Calculated properties

Compound  System  Method  Remark  Thermochemical threshold energy at 0 K [eV]
gas-phase dissociative electron attachment e⁻ + Ru(MeCp)H → Ru(MeCp)⁻ + H  -  B2GP-PLYP-D3(BJ)//ωB97X-D3(BJ)  not checked against measurements; a ground state's spin is unsure  2.71
ClO2F + O⁻ channel of DEA to gaseous ClO3F  -  CCSD(T)//ωB97X-D3(BJ)  not checked against measurements  0.72
e + InHI2 → I + InHI+ + 2e (dissociative ionization, gas phase)  -  CCSD(T)//ωB97X-D3(BJ)  not checked against measurements  9.81
the gas-phase dissociative ionization e⁻ + CF2ClCF2Cl → CF2ClCF2 + Cl⁺ + 2 e⁻  parent molecule: 1,2-dichlorotetrafluoroethane  ωB97M-V//ωB97X-D3(BJ)  -  16.60
e + IrO2H → H + IrO2+ + 2e (dissociative ionization, gas phase)  -  B2GP-PLYP-D3(BJ)//ωB97X-D3(BJ)  not checked against measurements  13.68
the gas-phase dissociative ionization e⁻ + Htfac → CH3C(O)CHCCF3 + OH⁺ + 2 e⁻  parent molecule: trifluoroacetylacetone (enol)  ωB97M-V//ωB97X-D3(BJ)  -  18.17
gas-phase dissociative electron attachment e⁻ + SnHEt2 → SnHEt + C2H5⁻  -  r²SCAN-D4//ωB97X-D3(BJ)  not checked against measurements  1.92
dissociative electron attachment to gas-phase NbOBr yielding NbBr⁻ + O  -  PBE0-D3(BJ)//ωB97X-D3(BJ)  not checked against measurements; a ground state's spin is unsure  6.08